First-principles data

Crystal; Space group; System; Functional; Remark; Result
Cd adatom on free-standing 1H-WSe2 monolayer with a W monovacancy; -; at its adsorption site for approach from above; r2SCAN+rVV10; -; "Bader partial charge of cadmium 0.81 e; Hirshfeld spin population of Cd, N↑ − N↓ 0.05 Bohr magnetons; total magnetisation 2 Bohr magnetons; shortest Cd–Se interatomic distance 2.71 Å"
F-doped β-Ga2O3 (C2/m, 2.78% of O sites substituted, 1.6×10²¹ cm⁻³); -; neutral dopants periodically arranged on Cs sites adjoining 3 Ga (including 1 tetrahedral), undoped lattice constants from r2SCAN, SOC omitted; HSE06 on r2SCAN geometries; "this method missed its lab check; another form is close in energy, and other methods may prefer it"; "optical effective mass along a of the undoped host in the rigid-band approximation at the same electron concentration 0.482 m_e; optical (conductivity) effective mass of electrons in the b direction (undoped host, RBA, same carrier density) 0.460 m_e; m*_opt ⊥ ab (rigid-band model of the undoped host at the same electron density) 0.457 m_e"
indium gallium oxide (amorphous, 1 In per 1 Ga); -; "In atom (neighbours O at 2.08, 2.09, 2.21, 2.22, 2.23 and 2.34 Å; nearest metal In at 3.14 Å; 4.95 Å from the defect) at an O vacancy (charge +1; the missing O was bonded to 3 Ga; nearest metals Ga at 1.9 Å, Ga at 2.1 Å, Ga at 2.3 Å, Ga at 3.3 Å and In at 3.4 Å)"; LAK on r2SCAN geometries; "not checked against measurements; a learned potential made the glass; the structure isn't a minimum in HSE06; it may ionize in a larger cell; the isotropic part lacks core polarization; this form is never the stable one in HSE06"; "isotropic part of the ¹¹⁵In hyperfine tensor 99.0 MHz; ¹¹⁵In hyperfine coupling tensor principal component (smallest in magnitude) 95.0 MHz; principal ¹¹⁵In hyperfine coupling constant of intermediate magnitude 95.0 MHz; ¹¹⁵In A-tensor principal value (largest by absolute value) 106 MHz"
Zr2Ni2In; P4/mbm; r2SCAN structure; hybrid DFT (HSE06); -; "ballistic-limit conductance per cross-sectional area, current crossing the (001) plane 0.728 ×10¹⁵ S/m²; ballistic-limit conductance per cross-sectional area, current crossing the (100) plane 0.307 ×10¹⁵ S/m²; ballistic-limit conductance per cross-sectional area, current crossing the (110) plane 0.289 ×10¹⁵ S/m²; ballistic-limit conductance per cross-sectional area, current crossing the (101) plane 0.673 ×10¹⁵ S/m²; ballistic-limit conductance per cross-sectional area, current crossing the (111) plane 0.633 ×10¹⁵ S/m²"
Cu atom dissolved interstitially in amorphous CaMgSi2O6; -; net charge -1, mean of per-cell minimum-energy sites; DFT (r2SCAN); a learned potential made the glass; "Bader partial charge of copper -0.06 e; total magnetisation 0 Bohr magnetons"
gallium zinc oxide (amorphous, 1 Ga per 2 Zn); -; Zn atom (bonded to 4 O at 1.94 to 2.13 Å), defect-free, melt-quenched sample 1; r2SCAN with semicore states; "such values missed their lab check; a learned potential made the glass"; zinc-67 quadrupolar coupling C_Q 25.8 MHz
a free-standing (0001) film of 4 cation layers cut from hexagonal (P-3m1) La2O3; -; indexed on a 3.9 × 3.9 × 6.1 Å cell, 2×2 cell, with 7 H2O taken up on each face per 53 Å² cell; r2SCAN+rVV10; "not checked against measurements; the film left that phase as it relaxed, and what it became depends on the search; the phase may yet survive in DFT; some molecules are loosely bound and turn easily; sensitive to the arrangement of H"; absolute difference in E_vac between the top and bottom surfaces 0.00 eV
hydroxylated monoclinic HfO2(001), with 7.6 bridging OH per nm²; -; reaction O-H* + Sn(NMe2)4 → O-Sn(NMe2)3* + HNMe2 (first ligand exchange), 1.06 nm² cell; r2SCAN+rVV10; crowded by its periodic images; "transition-state interatomic distance of the H–N bond made in the reaction 1.40 Å; transition-state interatomic distance of the Sn–O bond made in the reaction 2.18 Å; TS bond length of the O–H bond that is cleaved 1.13 Å; TS bond length of the Sn–N bond that is cleaved 2.13 Å; lower bound on ν‡ (imaginary mode, absolute value) 178 1/cm"